LAK on r2SCAN geometries gives an O atom (bonded to 2 In, 1 Ga and 1 Zn; 3.19 Å from the defect) at an O vacancy (charge 0; the missing O was bonded to 2 Ga and 1 Zn; nearest metals Ga at 1.3 Å, Zn at 1.9 Å, Ga at 2.5 Å, Ga at 3.1 Å and Zn at 3.4 Å) in amorphous InGaZnO4 (remark: such values missed their lab check; a learned potential made the glass) a quadrupole coupling C_Q of ¹⁷O of 1.95 MHz.